First-principles data

At the r²SCANh level, In1 La2 O6 Sc1 (P2_1/c) shows a calculated minimum direct band gap of 5.190 eV.
According to DFT (PBEsol), Ga5 Pt1 U1 (P4/mmm) (remark: not the ground state) has a volume per atom of 18 Å³ per atom.
At the PBEsol+D3(BJ) level, H1 La1 O1 (F-43m) shows a hole effective mass mh* harmonically averaged over directions of 1.363 m₀.
According to MACE-MPA-0 (machine-learned potential), B1 InN (pressure: 1 GPa) has a bulk modulus K of 178 GPa. In experiments on InN (rocksalt, Fm-3m) at ambient pressure, the bulk modulus is 170 GPa.
At the r2SCAN meta-GGA level, a sheet of Nb2S3Te (-0.8% uniaxial strain along a shortest lattice vector) shows an electronic DOS in a window of about ±0.2 eV centered on the Fermi energy of 0.778 states/eV per atom, a strain energy of 0.727 meV per atom and a uniaxial membrane stress (negative in compression) of -0.537 N/m.
According to r2SCAN meta-GGA, Au2 Mn1 S3 Si1 Te1 (Cm) (remark: doubtful: it includes the strain energy of another functional's geometry) has a formation energy from the elements of -0.4 eV per atom.
According to DD-r²SCANH, K2Li3Br5 (C2/m) has a calculated minimum direct band gap of 7.412 eV.
According to HSE06 hybrid DFT, F5 Mg1 Sb1 (P-1) (in the unit cell of MgAuF5) has a calculated minimum direct band gap of 3.806 eV.